[r²SCAN] BaCdBi2 in I4/mmm, (118) surface: WF = 3.44 eV
[phonons alone in r2SCAN, at 300 K] trigonal ZrAl4C4 in P-3m1: electron MFP at 300 K (r²SCAN, incl. SOC correction if any) = 6.7 nm, phonon-limited electrical resistivity at 300 K = 95.58 micro-ohm cm
[strained cells' levels (r2SCAN, without spin-orbit coupling)] rhombohedral ordered Mg2Ge0.5Si0.5 in R-3m: valence-band deformation potential = 3.0 eV
[r²SCAN] tetragonal Cu2GaAlSe4 in I-4: r2SCAN Boltzmann-transport lattice thermal conductivity κl along the best-conducting direction at 300 K = 6.85 W/m·K
[r²SCAN] orthorhombic strontium metatantalate in Pbcn, (311) slab: γ_surf = 0.98 J m⁻²
[HSE] monoclinic Sr4Cu2O7 in P21/c: high-frequency dielectric constant = 4.76, lowest optical phonon frequency ω_opt(Γ) = 89 cm⁻¹, maximum phonon frequency ω_max at Γ (with NAC) = 748 cm⁻¹
[r2SCAN+rVV10] orthorhombic CaGa2Te4 in Cccm, (131) slab: γ_surf = 0.40 J m⁻²
[r2SCAN, quasi-harmonic to first order] orthorhombic TiCoNi2 in Amm2: mean linear thermal expansion coefficient at 300 K from r2SCAN = 10.2 ppm/°C, mean αL (r²SCAN, 300–1000 K) = 10.9 ppm/°C, average Grüneisen parameter at 300 K (r2SCAN) = 1.81, thermal pressure coefficient αK_T at 300 K calculated with r²SCAN = 6.02 MPa/K
[HSE] rhombohedral AgTaWO6 in R3: integrated molar absorption coefficient of the strongest IR line at the HSE06 level = 5426 km/mol per formula unit, total IR intensity per unit volume (HSE06) = 157.98 km/mol per Å³, HSE06 intensity of the strongest IR band as a share of the total IR intensity = 29 %, frequency of the highest optical mode at Γ calculated with the HSE06 hybrid functional, neglecting LO–TO splitting = 1023 cm⁻¹
[r²SCAN] TiNbAlC in P63mc, (10-11) surface: γ_surf = 2.37 J m⁻²
[r²SCAN] SrGaAsO in P63mc: atomic volume = 20.7 Å³ per atom
[r²SCAN] hexagonal CaCuBi in P63/mmc: modulus of rigidity = 32 GPa, Young's modulus of elasticity = 79 GPa
[r²SCAN] rhombohedral La4P3Br in R-3m: modulus of rigidity = 37 GPa, Young's modulus of elasticity = 92 GPa
[derived from a symmetry test for piezoelectricity] rhombohedral AlSb(BO3)2 in R-3: clamped-film sensing figure of merit = 0.0 GV/m
[r²SCAN] monoclinic Zr4GeSb7 in Pm: modulus of rigidity = 61 GPa, Young's modulus of elasticity = 149 GPa
[AMSET without the carriers' screening of phonons (r2SCAN's bands fitted to HSE06's, with spin-orbit coupling)] monoclinic Zn2Ge2SbAs3 in C2: electron mobility at n = 10¹⁹ cm⁻³ and 300 K (AMSET) = 1715 cm²/Vs